DFT results

Crystal  Space group  Case  Method  Remark  net spin moment [μ_B/atom]  expt.
cubic CrNaK2H6  Fm-3m, #225  -  GAM  -  0.3  -
SmCoGe  -  (100) film, about 11 Å thick, with Sn for the outermost Ge  DFT (PBEsol)  doubtful  1.8  -
hexagonal Mn6YGe6  P6/mmm, #191  (10-11) surface, 11.6 Å film  DFT-LDA  -  1.1  -
Na2UO3  C2/m  (010) surface, 5.1 Å film  HISS  -  0.3  -
monoclinic BiMnS2Br  C2/m, #12  (100) surface, 18.7 Å film  HSE06 hybrid DFT  not the ground state  1.0  -
rhombohedral Cu2Pt2Co  R3m, #160  (11-20) surface, 6.7 Å film  DFT (PBEsol)  -  0.5  -
SrRhF6  R-3m  (11-20) surface, 10.8 Å film  DFT (PBEsol)  -  0.1  -
GdCrO3  Pnma  -  HISS  not the ground state  2.0  -
tetragonal Ni3Co2Fe3  P4mm, #99  -  GAM  -  1.7  -
hexagonal HoH3O3  P6_3/m, #176  (0001) surface, 3.5 Å film  mTASK  -  0.6  -
trigonal Pd2MnO6  P-31m, #162  two-dimensional (2D) nanosheet, 1 layer  r²SCAN+rVV10  -  0.3  -
orthorhombic CoFe4  Fmmm, #69  (001) surface, 9.9 Å film  r2SCAN meta-GGA  -  2.6  -
tetragonal Ir5Fe4V4  I4/m, #87  (100) surface, 4.7 Å film  DFT (PBEsol)  doubtful  0.5  -
orthorhombic Co7Rh3  Amm2, #38  (110) surface, 7.8 Å film  HSE06 hybrid DFT  -  1.7  -
monoclinic MnGeS4  C2/m, #12  -  r²SCAN+rVV10  -  0.5  -
hexagonal NiCo5  P-62m, #189  (10-10) surface, 7.4 Å film  r2SCAN meta-GGA  -  1.7  -
Fe2Ni5  R-3m  (11-20) surface, 4.9 Å film  DFT (PBEsol)  -  1.3  -
cubic plutonium monotelluride (PuTe)  Fm-3m, #225  (110) surface, 10.9 Å film  DFT (PBEsol)  -  2.9  -
Fe2CoNi  R3m  (11-20) surface, 7.4 Å film  HSE06 hybrid DFT  -  2.3  -
hexagonal CoIr3  P-6m2, #187  (11-20) surface, 4.0 Å film  optB88-vdW  -  0.5  -
L21 AlCo2Nb  -  -  DFT (PBEsol)  -  0.5  saturation moment per atom 0.338 μB (L2_1)
cubic CoRuZrHf  F-43m, #216  -  r2SCAN meta-GGA  -  0.3  -
tetragonal ZnCo2V2  P4/mbm, #127  (100) surface, 10.1 Å film  DFT-LDA  -  0.2  -
cubic cesium hexabromouranate(IV) (Cs2UBr6)  Fm-3m, #225  (111) surface, 6.4 Å film  rVV10+U  -  0.2  -